First-principles data

BEEF-vdW on rescaled rev-vdW-DF2 geometries gives the Rh(100) surface bearing a layer of atomic O (5.2 O atoms per nm²) (remark: the same calculation in rev-vdW-DF2 missed its lab check on pure metals) a mean adsorption energy per O atom (O taken from gaseous H2O minus H2, negative if exothermic) of 0.54 eV.

BEEF-vdW on rescaled rev-vdW-DF2 geometries predicts that an adsorbed layer of atomic oxygen on the Al-terminated NiAl(100) surface (4.5 O atoms per nm²) (remark: the same calculation in rev-vdW-DF2 missed its lab check on pure metals; the clean slab may be magnetic; the layer reconstructs the surface, and other reconstructions may be lower) has a mean adsorption energy per O atom (O taken from gaseous H2O minus H2, negative if exothermic) of -1.76 eV.

rev-vdW-DF2 gives an adsorbed layer of atomic oxygen on the Sc-terminated ScSi(010) surface (axes c < a < b, 10.3 O atoms/nm²) (remark: this method missed its lab check on pure metals; metastable, as a structure with a displaced host atom lies lower) a mean adsorption energy per O atom (O taken from gaseous H2O minus H2, negative if exothermic) of -1.73 eV.